Calculated properties

According to r2SCAN+rVV10, a freestanding ZrO$_2$ membrane with ($\bar{1}$01) faces and 8 cation layers, derived from the monoclinic P21/c polymorph (35 Å² surface cell, 1 × (one O swapped for 2 Cl) on each of the top and bottom faces) (remark: not checked against measurements) has a spacing between cation layers 1 and 2 (counted from the surface, mean of both faces) of 1.881 Å, a spacing between cation layers 2 and 3 (counted from the surface, mean of both faces) of 2.064 Å, a spacing between cation layers 3 and 4 (counted from the surface, mean of both faces) of 1.987 Å and a spacing between cation layers 4 and 5 (counted from the surface, mean of both faces) of 1.992 Å.
At the r2SCAN+rVV10 level, a free-standing (100) film of 6 cation layers cut from polar orthorhombic (Pca21) HfO2 (polar axis c, bare) (remark: not checked against measurements) shows a spacing between cation layers 1 and 2 (counted from the surface, mean of both faces) of 2.649 Å, a spacing between cation layers 2 and 3 (counted from the surface, mean of both faces) of 2.636 Å and a spacing between cation layers 3 and 4 (counted from the surface, mean of both faces) of 2.628 Å.
According to r2SCAN+rVV10, a vacuum-separated Hf$_{0.5}$Zr$_{0.5}$O$_2$ (101) slab containing 2 cation planes and constructed from the tetragonal structure (space group P42/nmc) (indexed on a 3.6 × 3.6 × 5.2 Å cell, Hf and Zr in alternate planes, in-plane lattice relaxed, with areas as cut, bare) (remark: not checked against measurements; the film left that phase as it relaxed, and what it became depends on the search) has a spacing between cation layers 1 and 2 (counted from the surface, mean of both faces) of 3.058 Å.